Computed values

Compound, Space group, Method, Result
CsCdSnCl5, C2/c, r²SCAN+rVV10, ⟨q_Bader⟩(Cs) 0.88 e; ⟨q_Bader⟩(Cd) 1.17 e; ⟨q_Bader⟩(Sn) 1.37 e; ⟨q_Bader⟩(Cl) -0.68 e
CaLaAgS3, Pnma, r²SCAN, ⟨q_Bader⟩(Ag) 0.24 e; ⟨q_Bader⟩(Ca) 1.55 e; ⟨q_Bader⟩(La) 1.92 e; ⟨q_Bader⟩(S) -1.24 e
Ca3GeSi2O9, P-1, r²SCAN, ⟨q_Bader⟩(Ca) 1.64 e; ⟨q_Bader⟩(Ge) 2.48 e; ⟨q_Bader⟩(Si) 3.31 e; ⟨q_Bader⟩(O) -1.56 e
PtCuAg2, P4mm, r²SCAN, ⟨q_Bader⟩(Pt) -0.39 e; ⟨q_Bader⟩(Cu) 0.28 e; ⟨q_Bader⟩(Ag) 0.06 e
Zn2In2Ga15, R-3m, r²SCAN, ⟨q_Bader⟩(Zn) 0.05 e; ⟨q_Bader⟩(In) 0.24 e; ⟨q_Bader⟩(Ga) -0.04 e
C10H22MgO2, C2/c, r²SCAN+rVV10, ⟨q_Bader⟩(Mg) 1.67 e; ⟨q_Bader⟩(H) 0.00 e; ⟨q_Bader⟩(C) 0.07 e; ⟨q_Bader⟩(O) -1.19 e
AmClF, P4/nmm, r²SCAN, ⟨q_Bader⟩(Am) 1.63 e; ⟨q_Bader⟩(Cl) -0.80 e; ⟨q_Bader⟩(F) -0.83 e
Tl2SbF5, Cmcm, r²SCAN+rVV10, ⟨q_Bader⟩(Tl) 0.89 e; ⟨q_Bader⟩(Sb) 2.18 e; ⟨q_Bader⟩(F) -0.79 e